{"compound": "Ir(COD)(Cp)(ads) + O(ads) → Ir(cyclo[CCH2CH2CHCHCH2CH2CH])(Cp)(ads) + OH(ads) on Ir(100)", "system": "cod: 1,5-cyclooctadiene", "method": "harmonic transition-state theory on optB88-vdW//rev-vdW-DF2", "remark": "the same calculation in rev-vdW-DF2 missed its lab check on barriers; an adsorbate's ring lies on the surface, and has nearly left its metal; a lower path, on which other bonds change too, may exist; a much lower path may exist", "300 °C reverse rate constant per site at unit coverages, log10(k/s⁻¹)": -27.6}